{"compound": "Y2Au2Bi", "space_group": "P4/mbm, no. 127", "method": "r2SCAN+rVV10", "R(450 nm) [%]": 56, "R(550 nm) [%]": 56, "R(633 nm) [%]": 60, "R(650 nm) [%]": 61}